Q: What does G₀W₀@r2SCAN give for RbInH2 (Cmcm, no. 63)?
A: The min. Eg^dir (G0W0, r2SCAN start) is 1.97 eV and the offset of the smallest direct gap above the band gap in G0W0 starting from r2SCAN is 0.02 eV.

Task: estimate the DFT (r2SCAN) result for Na2SbO3 (C2/m, no. 12).
Answer: heat of formation -1.62 eV per atom

Q: What does DFT (r2SCAN) give for ZrOsSi (P-62m)?
A: The bulk modulus B0 is 225 GPa.

Task: estimate the DFT (r2SCAN) result for Y2CoRu3 (R-3m, no. 166).
Answer: largest local moment 1.60 μB, magnetic polarization J 0.09 T, absolute DOS spin polarization at EF 29 % and ferromagnetic stabilization energy relative to the lowest competing magnetic order 29 meV per magnetic atom